Computed values

r2SCAN+rVV10 gives a surface Mo atom (bonded to 10 Mo, and to Cl of the adsorbate; 1.2 Å below the adsorbate-free surface's top heavy atom) beside reacted BCl3 (split into BCl2 (on Mo and O) and Cl (on Mo)) on Mo(110), with half a layer of O in threefold hollows (2×1) (coverage 0.89 per nm²) (remark: other products may be lower) a shortest Mo–Mo bond of 2.55 Å, a maximum Mo–Mo bond length of 3.22 Å and a Mo–Cl bond length to the adsorbate of 2.65 Å.